First-principles data

Q: What does PET-OMAD-S (machine-learned potential) give for Bi2YLa5Te4 (C2)?
A: The enthalpy of formation is -1.27 eV/atom.

Task: estimate the DFT (r2SCAN) result for GaBa6Sb2 (P-62m).
Answer: enthalpy of formation -0.82 eV/atom

Task: estimate the BEEF-vdW result for TiSi3O8 (P3m1) (remark: doubtful: it includes the strain energy of another functional's geometry).
Answer: enthalpy of formation -2.85 eV/atom

Task: estimate the MACE-MPA-0 (machine-learned potential) result for MgCaBa6 (I4/mmm).
Answer: enthalpy of formation 0.03 eV/atom